DFT results

formula, symmetry, functional, result
CoPr2C4, "Ibam, orthorhombic", DFT (PBE), unit-cell parameter a 7.515 Å; lattice constant b 10.35 Å; unit cell dimension c 5.284 Å
SrAl2TiO6, R32, r2SCAN meta-GGA, unit-cell parameter a 5.193 Å; unit cell dimension c 12.94 Å; crystal density 4.707 g/cm³; average nearest-neighbor distance 1.909 Å; minimum first-shell distance around O 1.822 Å; longest O bond length in the first coordination shell 2.013 Å